Simulation summary

DFT (r2SCAN) gives La2Au2In (P4/mbm) an unsigned quadrupole coupling constant (QCC) of In of 93.4 MHz and a highest nuclear quadrupole resonance frequency of indium of 15.6 MHz.
r2SCAN+U gives strontium cobalt tungstate (P2<sub>1</sub>/c) an unsigned quadrupole coupling constant (QCC) of Co of 103 MHz, a highest nuclear quadrupole resonance frequency of cobalt of 22.2 MHz, an electric field gradient V<sub>zz</sub> at W of 1.44 ×10²¹ V/m² and a quadrupole asymmetry parameter for tungsten of 0.57.
r2SCAN+rVV10 predicts that K<sub>5</sub>O<sub>2</sub>I (Cmcm) has an unsigned quadrupole coupling constant (QCC) of I of 31.0 MHz and a highest nuclear quadrupole resonance frequency of iodine of 9.15 MHz.
DFT (r2SCAN) gives U<sub>2</sub>AsON (P3m1) an unsigned quadrupole coupling constant (QCC) of O of 0.610 MHz, a highest nuclear quadrupole resonance frequency of oxygen of 0.171 MHz, an electric field gradient V<sub>zz</sub> at N of -0.76 ×10²¹ V/m², a quadrupole asymmetry parameter for nitrogen of 0.19, an unsigned quadrupole coupling constant (QCC) of N of 0.376 MHz and a highest nuclear quadrupole resonance frequency of nitrogen of 0.301 MHz.